DFT results

DFT (PBEsol) gives Mn3Cu3Se8 (R-3m) (parallel magnetic moments) a volume of 18.6 Å³ per atom.
vdW-DF3-opt2 predicts that Ge3S2Te4 (P3m1) has a volume of 24.7 Å³ per atom.